Simulation summary

Crystal	Symmetry	Case	Functional	Calculated E_gap [eV]
Hf₅WZn₂	I4/mmm, no. 139	-	HSE06 hybrid DFT	0.0
La₂TbAg	I4/mmm, no. 139	-	HSE06 hybrid DFT	0.0
ordered Mg₀.₂₅Zn₀.₇₅S₀.₂₅Te₀.₇₅	Amm2, no. 38	uniaxially strained by +2% along [100], zero transverse strain	BLYP	0.6
CaCo₃CuB	P6/mmm, no. 191	ε_biax = +1.5% in the (0001) plane	DFT-LDA	0.0